zinc aluminate spinel in Fd-3m, ε_biax = -2% in the (110) plane
functional: MS-PBEl
elastic strain energy: 10.47 meV atom⁻¹
average in-plane stress (σxx + σyy)/2 (tensile > 0): -8.305 GPa

CdFCl in R-3m
functional: r2SCAN+D3(BJ)
cell length a: 3.837 Å
lattice parameter c: 26.61 Å
theoretical density: 4.899 g/cm³
average nearest-neighbour interatomic distance: 2.404 Å
mean bond length at the Cd site for 7-fold coordination: 2.463 Å